Computed values

Crystal, Space group, System, Functional, Isolated monolayer bandgap (HSE06) [eV]
ZnIn2TeS3, "Pm, #6", orbitals: In S Te Zn, "the single-layer tool (HSE06, on r²SCAN+rVV10's structure)", 0.52
Sb4Te5Se, P2/m, -, "the single-layer tool (HSE06, on r²SCAN+rVV10's structure)", 0.94